DFT results

Within SevenNet-0 (machine-learned potential), ZnPt2ScBa in I-4m2, No. 119 is found to have a wavenumber of the lowest-lying optical phonon at the Brillouin zone centre (negative if imaginary) of 64.08 cm-1.

ordered NaCl0.5Br0.5 in R-3m, No. 166 was studied in HSE06 hybrid DFT, where its volume equals 25 A^3/atom.

Zn2Cu4Si2Se7S in Pm, No. 6 was studied in PET-OMAD-S (machine-learned potential), where its S-wave velocity of the polycrystalline material equals 2.427 km s⁻¹ and its θD from the mean sound velocity equals 296.2 K.

NbTaBa2O7 in Cm, No. 8 was studied in SG4, where its directionally averaged hole effective mass (harmonic mean) equals 2.708 m_0.

ordered Sn0.5Si0.125Ge0.375 in Cm, No. 8 (-0.5% [001] uniaxial strain) was studied in r2SCAN meta-GGA, where its wavenumber of the lowest-lying optical phonon at the Brillouin zone centre (negative if imaginary) equals 41.95 cm-1.

Hg2MgTeSSe in P2_1, No. 4 was studied in HSE12, where its theoretical min. direct gap equals 1.564 eV.

Cd3ZnC4N8 in R-3m, No. 166 was studied in PET-OMAD-S (machine-learned potential), where its C44 equals 11.77 GPa, its Γ-point frequency of the computational cell's topmost phonon branch equals 2043 cm-1, its ΔE_mix vs. R-3m CdCN2 and R-3m ZnCN2 equals 9.833 meV/atom, its Poisson's ratio (Voigt–Reuss–Hill average) equals 0.382, its polycrystalline P-wave velocity equals 5.280 km s⁻¹ and its S-wave velocity of the polycrystalline material equals 2.308 km s⁻¹.

KZn2BO3Br2 in R32 was studied in DFT (PBEsol), where its C33 equals 28.58 GPa, its C44 equals 6.62 GPa, its Poisson's ratio (Voigt–Reuss–Hill average) equals 0.320, its polycrystalline P-wave velocity equals 3.969 km s⁻¹, its S-wave velocity of the polycrystalline material equals 2.041 km s⁻¹ and its θD from the mean sound velocity equals 242.5 K.

Within mBEEF, ZrLa2SrO6 in R3, No. 146 is found to have a directionally averaged hole effective mass (harmonic mean) of 2.269 m_0.

Within rev-vdW-DF2, GeSeTe in C2/m, No. 12 is found to have a wavenumber of the lowest-lying optical phonon at the Brillouin zone centre (negative if imaginary) of 46.49 cm-1.

Within vdW-DF2, Ba2N in P4/nmm, No. 129 (using the Ba2O cell parameters) is found to have a D(E) averaged from about 0.2 eV below to about 0.2 eV above EF of 0.695 states/eV per atom.

Within r2SCAN meta-GGA, Au2Na2Se3S in Amm2, No. 38 is found to have an electron band mass of 0.63 m_0.

Within HSEsol, AlAgTa in Imma, No. 74 is found to have a volume of 16 A^3/atom.

Al2InIr3 in P4/mmm, No. 123 (using the Ni3InAl2 cell parameters) was studied in DFT (PBEsol), where its D(E) averaged from about 0.2 eV below to about 0.2 eV above EF equals 0.236 states/eV per atom, its intraband plasma frequency ωp (isotropic average) equals 4.765 eV, its intraband plasma energy for polarisation parallel to the basal plane equals 4.977 eV, its c-axis Drude plasma frequency equals 4.311 eV, its bulk resistivity × MFP, directional mean equals 19.25 10⁻¹⁶ Ω m² and its ρ0λ within the basal plane equals 17.81 10⁻¹⁶ Ω m².

Within HSE06 hybrid DFT, MgBeSn2P2As2 in P1 (+1% biaxial strain in the (001) plane) is found to have a volume of 24 A^3/atom.

full-Heusler TaFe2Al in Fm-3m (+2.4% biaxial strain in the (110) plane, other dimensions held) was studied in HSE06 hybrid DFT, where its theoretical min. direct gap equals 1.615 eV.

TiHf2SiO8 in I-4m2, No. 119 (under 9 GPa pressure) was studied in DFT (PBEsol), where its wavenumber of the lowest-lying optical phonon at the Brillouin zone centre (negative if imaginary) equals 54.91 cm-1, its mean phonon thermal conductivity κph at a temperature of 300 K equals 4.543 W m⁻¹ K⁻¹, its lattice thermal conductivity κ⊥ (normal to c) at room temperature equals 4.665 W m⁻¹ K⁻¹, its lattice contribution to the c-axis thermal conductivity at room temperature equals 4.298 W m⁻¹ K⁻¹ and its orientation-averaged phonon thermal conductivity at room temperature for isotopically pure material equals 4.551 W m⁻¹ K⁻¹.

Ir6Zn3Al2Ga in Immm was studied in SevenNet-l3i5 (machine-learned potential), where its compression modulus equals 206 GPa.

Within DFT (PBEsol), CsRbGeBr4 in I4mm (+1% biaxial strain in the (110) plane) is found to have a volume of 37 A^3/atom.

Within r2SCAN meta-GGA, Ga4N3As in P3m1 is found to have a unit cell dimension a of 3.360 Å, a c of 11.28 Å, a calculated density of 5.962 g/cc, a mean nearest-neighbour distance of 2.007 Å, a minimum first-shell distance around Ga of 1.941 Å and a longest Ga–neighbour distance in the first coordination sphere of 2.024 Å.

Within DFT (PBEsol), Zr3Sc3Ru2Pt4 in I4/mmm is found to have a D(E) averaged from about 0.4 eV below to about 0.4 eV above EF of 0.636 states/eV per atom and a Γ-point frequency of the computational cell's topmost phonon branch of 268.5 cm-1.

ordered Sn0.5Ge0.5Se2 in I-4, No. 82 was studied in DD-r2SCANH, where its theoretical min. direct gap equals 2.705 eV.

Ag2CdSiS3Te in Cm was studied in DFT (PBEsol), where its electron band mass equals 0.15 m_0.

Within r2SCAN meta-GGA, AlAsO4 in Cmcm is found to have a theoretical band gap Eg of 3.8 eV.